At the r²SCAN+U level, CaFeF<sub>6</sub> (No. 9) shows a crystallographic density D<sub>x</sub> of 3.16 g/cm^3 and an E<sub>compound</sub> − E<sub>competing</sub> phases of 19 meV atom⁻¹. At the r2SCAN level, Co<sub>3</sub>Pt<sub>4</sub>Ga (No. 123) shows a formation enthalpy of -0.3 eV per atom. At the r2SCAN level, ThOs<sub>4</sub>As<sub>12</sub> (No. 204) shows a magnetic moment of 0.0 μB per atom. According to r2SCAN, NiBeB (Pnma) has a crystallographic density D<sub>x</sub> of 5.63 g/cm^3, an atomization energy per atom of 5.03 eV per atom and a Fermi-level density of states of 0.39 per eV per atom. According to PBE, Mg<sub>6</sub>As<sub>2</sub>O<sub>11</sub> (No. 2) has a formation enthalpy of -2.1 eV per atom. At the r²SCAN+rVV10 level, TlInF<sub>2</sub> (No. 11) shows a volume of 20 Å³/atom. According to GLLB-SC, CuCoSe<sub>2</sub>Br<sub>4</sub> (No. 43) has a computed ΔE<sub>g</sub> (smallest vertical gap minus band gap, GLLB-SC) of 0.03 eV. At the r2SCAN level, Mg<sub>5</sub>PbBi<sub>2</sub> (No. 166) shows a volume of 27 Å³/atom. According to HSE06, K<sub>2</sub>CdZnF<sub>6</sub> (No. 225) has a computed band gap of 5.6 eV. According to r²SCAN+rVV10, Fr<sub>2</sub>TaOF<sub>5</sub> (No. 36) has a formation enthalpy of -3.3 eV per atom. According to r2SCAN, D03 triiron silicide has an E(lowest non-FM order) − E(FM) of 79.8 meV per magnetic atom. According to r2SCAN, Rb2KInF6 (R3) has a computed band gap of 6.2 eV. At the r2SCAN level, Eu2OsH6 (Fm-3m) shows a largest site-resolved magnetic moment of 6.77 μB, a saturation magnetization of 1.55 T and an E(lowest non-FM order) − E(FM) of 16 meV per magnetic atom. At the r2SCAN level, CaIr3GaGe (P-6m2) shows a volume of 17 Å³/atom. At the PBE level, TbNiIn (No. 189) (remark: 4f moments left out) shows a magnetic moment of 0.0 μB per atom. At the HSE06 level, MgAgAs-type HoAuSn (remark: 4f levels left out) shows a computed minimum direct band gap of 1.50 eV.